Relaxed structures from a DFT study of C on Si's site near the interface of Si4O5N2 on Si(001)

They can include metastable forms and reference structures, such as a clean host or a free molecule. Learned potentials proposed many of the starting structures, and made any amorphous part.

A periodic cell (CH12N44O108Si307), relaxed in HSE06:
472
Lattice="11.5491 11.5491 0 -11.5491 11.5491 0 -0.5436 -0.5228 28.8671" pbc="T T T"
O -0.65 7.225 0.133
O -0.635 18.829 0.155
O -11.153 11.313 0.307
O -8.246 11.309 0.341
O 3.298 11.322 0.344
O 0.391 11.356 0.331
Si -2.097 3.828 0.396
Si -1.25 11.413 0.537
Si 10.308 11.38 0.537
Si 2.071 3.656 0.558
O 5.124 6.025 0.605
Si -6.606 11.242 0.629
Si 4.94 11.246 0.623
Si -2.257 15.363 0.562
O 5.14 17.581 0.612
Si -6.983 7.541 0.677
Si 4.571 7.54 0.674
Si 2.215 15.127 0.666
Si -6.46 14.83 0.801
Si 5.216 14.857 0.816
Si -2.079 7.432 0.981
Si 2.267 7.623 1.02
Si -2.074 18.991 0.995
Si 2.269 19.145 1.042
Si -9.706 11.357 1.125
Si 1.844 11.364 1.14
Si -1.982 13.334 1.835
Si 9.613 13.352 1.764
O -5.996 8.072 1.858
O 5.532 8.062 1.88
Si 1.773 5.564 2.016
Si -1.985 9.56 1.967
Si -6.109 16.766 2.033
Si 1.807 17.081 2.046
Si -1.988 21.108 1.99
Si -2.137 5.469 2.146
Si -6.086 13.015 2.119
Si 5.497 13.017 2.114
Si 5.472 16.792 2.051
Si 1.805 1.878 2.156
Si 1.85 13.392 2.24
Si -2.165 17.053 2.212
Si -6.011 9.663 2.297
Si 5.532 9.66 2.297
Si 1.82 9.441 2.401
Si 1.82 20.985 2.4
Si 7.608 13.284 3.221
Si -3.98 13.274 3.255
Si -0.186 1.862 3.397
Si -4.121 5.577 3.377
Si -0.158 5.562 3.415
Si -3.924 9.643 3.388
Si 7.616 9.642 3.394
Si -0.186 13.412 3.422
Si -4.164 17.134 3.399
Si -0.147 17.103 3.431
Si 3.631 5.56 3.501
Si -0.209 9.453 3.527
Si 3.657 17.115 3.523
Si -0.204 20.998 3.536
Si -7.888 13.293 3.588
Si 3.716 13.279 3.626
Si -7.855 9.57 3.75
Si 3.693 9.574 3.754
Si -4.031 7.589 4.682
Si 7.495 7.594 4.696
Si -4.055 15.194 4.733
Si 7.508 15.192 4.72
Si -0.169 3.705 4.847
Si -0.196 7.493 4.814
Si -3.971 11.484 4.807
Si -0.185 11.451 4.788
Si 7.596 11.495 4.794
Si 11.365 11.454 4.78
Si -0.19 19.038 4.822
Si 3.693 7.513 4.872
Si -7.861 15.234 4.905
Si 3.706 15.235 4.92
Si -0.169 15.253 4.868
Si 3.703 19.067 4.884
Si -7.923 11.471 5.03
Si 3.649 11.46 5.055
Si -2.141 7.531 6.135
Si -2.145 19.075 6.133
Si -2.13 3.699 6.154
Si 1.743 3.684 6.232
Si -5.892 7.548 6.171
Si 1.734 7.531 6.185
Si 5.639 7.551 6.178
Si -5.902 11.437 6.202
Si -2.077 11.449 6.187
Si 5.672 11.436 6.209
Si 9.477 11.449 6.184
Si -5.913 15.221 6.206
Si -2.137 15.249 6.163
Si 1.751 15.232 6.239
Si 5.656 15.222 6.209
Si 1.739 19.08 6.193
Si -9.884 11.439 6.251
Si 1.671 11.439 6.253
Si -5.894 5.626 7.548
Si -2.127 5.627 7.536
Si -5.929 9.486 7.531
Si -2.106 9.482 7.503
Si 1.712 9.476 7.53
Si 5.624 9.486 7.538
Si 9.444 9.48 7.5
Si -5.903 17.174 7.548
Si -2.13 17.177 7.541
Si 1.711 21.027 7.531
Si 1.722 1.783 7.611
Si 1.746 5.627 7.577
Si -5.925 13.318 7.587
Si -2.096 13.343 7.571
Si 1.725 13.331 7.615
Si 5.633 13.319 7.59
Si 9.456 13.344 7.567
Si 1.75 17.176 7.583
Si -4.011 5.632 8.946
Si -0.194 5.634 8.922
Si 3.699 5.634 8.914
Si -7.894 9.497 8.86
Si -4.013 9.497 8.9
Si -0.19 9.49 8.896
Si 3.655 9.5 8.86
Si 7.541 9.492 8.902
Si -7.869 13.304 8.916
Si -4.015 13.312 8.94
Si 3.685 13.305 8.917
Si 7.54 13.312 8.942
Si -4.017 17.18 8.946
Si -0.193 17.183 8.924
Si 3.705 17.183 8.915
Si -0.192 21.038 8.896
Si -0.185 1.782 8.956
Si -0.185 13.332 8.957
Si -7.887 7.601 10.249
Si 3.664 7.602 10.247
Si -0.174 -0.159 10.308
Si -4.024 3.685 10.275
Si -0.172 3.699 10.291
Si -4.018 7.589 10.272
Si -0.173 7.592 10.265
Si 7.533 7.586 10.275
Si -7.886 11.381 10.278
Si -4.024 11.393 10.317
Si -0.173 11.39 10.309
Si 3.664 11.383 10.279
Si 7.527 11.391 10.317
Si -7.862 15.228 10.258
Si -4.026 15.233 10.274
Si -0.172 15.249 10.293
Si 3.69 15.228 10.259
Si -0.173 19.142 10.267
Si -2.108 3.648 11.614
Si 1.774 3.663 11.632
Si -2.086 7.614 11.62
Si 1.75 7.567 11.646
Si -5.965 7.666 11.604
Si 5.585 7.667 11.604
Si -5.949 15.236 11.626
Si -2.109 15.199 11.614
Si 1.774 15.213 11.632
Si 5.602 15.236 11.627
Si 1.748 19.117 11.65
Si -2.084 19.163 11.625
Si -9.784 11.38 11.681
Si -5.982 11.393 11.66
Si -2.091 11.398 11.679
Si 1.766 11.383 11.682
Si 5.569 11.392 11.659
Si 9.459 11.397 11.681
Si -2.064 5.621 12.833
Si -6.009 5.699 12.84
Si 5.542 5.699 12.838
Si -2.061 17.17 12.837
Si 1.76 5.595 12.955
Si -5.983 13.311 13.017
Si 5.567 13.311 13.016
Si 1.76 17.144 12.958
Si -2.102 1.765 13.054
Si 1.75 1.759 13.053
Si -9.749 9.468 13.081
Si -5.933 9.528 13.11
Si -2.099 9.499 13.072
Si 1.805 9.467 13.077
Si 5.62 9.529 13.111
Si 9.451 9.5 13.077
Si -2.101 13.315 13.053
Si 1.75 13.309 13.055
Si -4.03 5.777 14.029
Si -4.029 17.33 14.029
Si -0.209 5.449 14.241
Si -0.207 17 14.247
Si 3.7 5.677 14.299
Si 3.697 17.227 14.304
Si -0.179 1.715 14.437
Si -0.15 9.425 14.397
Si -4.064 13.28 14.379
Si -0.18 13.265 14.438
Si 7.485 13.276 14.38
Si -7.876 13.364 14.435
Si 3.675 13.367 14.434
Si -0.153 20.98 14.408
Si -7.837 9.462 14.526
Si 3.716 9.464 14.524
Si -3.992 9.628 14.511
Si 7.56 9.632 14.518
Si -4.221 3.864 15.277
Si -4.215 15.418 15.277
Si -0.121 7.367 15.528
Si -0.119 18.92 15.536
Si -4.015 7.544 15.577
Si 7.537 7.547 15.581
Si 3.609 3.815 15.739
Si 3.608 15.365 15.743
Si -0.264 3.623 15.824
Si -11.737 11.331 15.821
Si -0.183 11.32 15.809
Si -7.823 11.452 15.818
Si 3.735 11.456 15.816
Si -0.262 15.175 15.829
Si -7.81 7.473 15.87
Si 3.745 7.471 15.864
Si -3.93 11.539 16.056
Si 7.624 11.544 16.067
Si -2.485 3.861 16.741
Si -2.481 15.419 16.745
Si -2.063 7.077 16.771
Si -5.924 15.998 16.787
Si 5.624 15.992 16.793
Si -2.06 18.634 16.778
Si -5.761 6.795 16.939
Si 5.792 6.799 16.943
Si 1.697 6.877 16.919
Si 1.692 18.438 16.937
Si -9.805 11.732 17.039
Si 1.748 11.738 17.023
H -9.819 13.231 17.041
H 1.727 13.237 17.019
Si 1.701 4.372 17.059
Si 1.703 15.927 17.067
Si -5.977 11.515 17.31
Si 5.576 11.518 17.317
N -2.261 5.426 17.41
N -2.255 16.983 17.42
Si -1.871 11.508 17.479
Si 9.682 11.535 17.503
O -3.254 2.76 17.765
O -3.25 14.307 17.76
O 1.395 7.837 18.225
O -6.197 10.123 18.21
O 5.356 10.119 18.208
O 1.386 19.401 18.242
O -5.507 15.498 18.33
O 6.041 15.495 18.338
N -1.794 7.628 18.41
O -2.082 10.223 18.447
N -5.906 12.9 18.422
N 5.652 12.896 18.439
N -1.787 19.191 18.417
O 1.973 3.706 18.544
O -5.252 6.98 18.492
O 6.306 6.982 18.496
O 9.49 10.243 18.466
O 1.982 15.258 18.549
O -1.323 1.143 18.573
O -1.311 12.648 18.551
Si -4.648 14.146 18.594
Si 6.905 14.147 18.611
Si -1.86 6.004 18.947
Si -1.85 17.567 18.955
Si -2.164 8.934 19.418
Si -9.71 11.5 19.383
Si 1.849 11.498 19.362
Si -2.154 20.497 19.43
O -0.428 5.445 19.458
O -0.421 17.007 19.47
O -8.134 8.68 19.575
O 3.422 8.671 19.57
Si 4.429 9.946 19.554
Si -7.124 9.952 19.556
N -7.992 11.456 19.615
N 3.564 11.452 19.616
Si 1.816 8.37 19.684
Si 1.81 19.929 19.705
Si -7.011 12.879 19.787
Si 4.545 12.874 19.802
Si -4.413 7.064 19.879
N 1.047 13.034 19.948
Si -4.403 18.625 19.883
N 1.041 1.492 19.968
Si 1.919 3.044 20.028
N -3.748 8.665 20.019
N 7.806 8.68 20.02
Si -0.675 12.854 20.049
Si 1.92 14.588 20.029
Si -0.684 1.329 20.076
N -3.077 5.915 20.123
N -10.353 9.996 20.101
N 1.197 9.987 20.053
O -4.138 13.855 20.092
O 7.421 13.86 20.11
N -3.063 17.484 20.134
N -8.068 14.078 20.568
N 3.476 14.067 20.58
O 1.349 7.102 20.673
O -1.168 9.022 20.745
O 1.361 18.652 20.688
Si 0.433 5.705 20.812
O -6.136 9.715 20.81
O 5.415 9.716 20.81
O -3.99 11.244 20.829
O 7.56 11.253 20.849
Si 0.444 17.258 20.824
O -1.167 20.578 20.77
H -5.42 6.84 20.919
H 6.141 6.855 20.925
O -0.916 11.529 20.932
O 10.591 11.53 20.902
O -1.395 14.022 20.917
O -1.361 2.474 21.016
O 1.319 4.302 20.963
O 1.319 15.847 20.968
Si -4.536 9.741 21.076
Si 7.015 9.748 21.081
Si -0.086 10.173 21.188
Si -4.501 12.736 21.228
Si -0.107 21.753 21.214
N -6.181 12.72 21.331
Si 7.06 12.747 21.255
N 5.376 12.73 21.351
Si -2.553 5.635 21.731
Si -2.534 17.197 21.74
N -0.818 5.869 22.017
N -0.801 17.439 22.036
H 2.92 12.039 22.088
H -8.642 12.072 22.084
Si 3.876 13.15 22.078
Si -7.666 13.163 22.068
O -2.915 4.148 22.248
O -2.892 15.699 22.229
Si -2.29 14.207 22.279
Si -2.279 2.67 22.367
O -3.567 13.213 22.454
O 8 13.207 22.489
O -3.486 6.678 22.55
O -4.248 9.256 22.606
O 7.297 9.254 22.608
O -3.475 18.226 22.567
O 0.552 10.315 22.684
O -11.074 10.452 22.724
Si -4.346 7.803 23.316
Si 7.205 7.803 23.32
O -5.936 7.432 23.369
O 5.618 7.419 23.376
O -7.582 13.582 23.642
O 3.923 13.578 23.649
O -1.386 13.953 23.586
O -1.424 2.488 23.728
H 1.144 4.659 23.733
Si -0.625 6.16 23.706
H 1.23 16.276 23.734
Si -0.594 17.732 23.725
O -0.776 7.749 24.03
O -0.745 19.315 24.084
Si 1.005 10.827 24.184
Si -10.576 10.953 24.216
H -4.535 4.396 24.301
N 0.794 5.415 24.305
O -8.342 8.1 24.345
H -4.478 15.928 24.347
N 0.849 17.015 24.309
O -1.938 5.547 24.448
O 3.199 8.024 24.378
O -9.045 11.495 24.357
O 2.499 11.454 24.392
O -1.911 17.108 24.455
O 0.038 12.037 24.629
Si -6.864 7.516 24.691
Si 4.699 7.496 24.706
O 0.085 0.653 24.757
N -3.743 7.737 24.918
Si -7.95 12.569 24.901
Si 3.564 12.573 24.918
N -3.735 19.301 24.921
Si -1.053 13.171 24.957
Si -1.032 1.771 25.133
N -4.482 4.953 25.14
N 0.863 21.067 25.148
N 0.867 9.417 25.155
N -4.436 16.496 25.18
Si -3.204 6.074 25.306
Si -3.175 17.645 25.317
O 4.617 6.022 25.401
Si -0.658 8.683 25.356
O -6.627 11.782 25.403
O 4.899 11.807 25.417
O 4.576 17.58 25.37
Si -0.653 20.325 25.357
Si -9.374 8.512 25.548
O -1.763 9.843 25.532
O 9.784 9.943 25.452
Si 2.16 8.397 25.585
O -2.322 12.424 25.631
N -6.189 8.614 25.831
N 5.362 8.629 25.82
O 9.27 12.519 25.792
Si 1.281 5.431 25.958
Si -4.507 8.819 26.039
Si 7.046 8.842 26.033
N -4.28 10.539 26.046
N 7.271 10.567 26.033
O -0.512 14.284 25.987
Si 1.337 17.094 25.963
O -0.508 2.951 26.132
O -8.486 13.457 26.136
O 3.03 13.5 26.133
Si -5.84 5.147 26.156
O 1.747 6.961 26.229
Si -5.807 16.682 26.185
O 1.78 18.63 26.207
O 2.47 4.408 26.305
Si -2.649 10.982 26.288
Si 8.901 11.023 26.3
O 2.468 16.017 26.395
O -0.665 7.725 26.654
O 2.921 9.258 26.71
O -8.604 9.368 26.668
Si -5.629 11.453 26.656
Si 5.909 11.46 26.653
O -0.678 19.468 26.722
N -6.463 15.216 26.799
N 5.098 15.219 26.787
N -2.73 6.102 26.934
N -2.684 17.718 26.939
N -0.041 5.058 27.048
Si -8.159 14.818 26.981
Si 3.404 14.836 27.009
N -0.016 16.792 26.996
Si -7.111 9.094 27.184
Si 4.443 9.077 27.186
C -0.396 3.654 27.349
O -5.1 12.838 27.309
O 6.449 12.837 27.309
Si -0.411 15.149 27.344
O -5.283 6.025 27.414
Si -1.13 6.36 27.413
O -5.242 17.555 27.442
Si -1.095 18.06 27.418
O -4.105 8.359 27.548
O 7.432 8.379 27.546
Si -3.944 6.776 27.939
N -6.463 10.531 27.886
N 5.067 10.531 27.873
O 9.189 10.923 27.891
O -2.346 11.005 27.883
Si -5.52 14.283 27.947
Si 6.109 14.314 27.913
Si -3.923 18.351 27.945
O 0.574 2.995 28.076
O -1.571 3.633 28.053
O -7.187 7.896 28.246
O 0.701 14.417 28.246
O 4.433 7.886 28.258
O -1.721 15.095 28.256
O -4.023 3.394 28.389
H 1.182 7.335 28.54
H 1.21 18.845 28.55
O -4.179 14.944 28.559
N 3.202 14.543 28.725
N -8.46 14.555 28.686
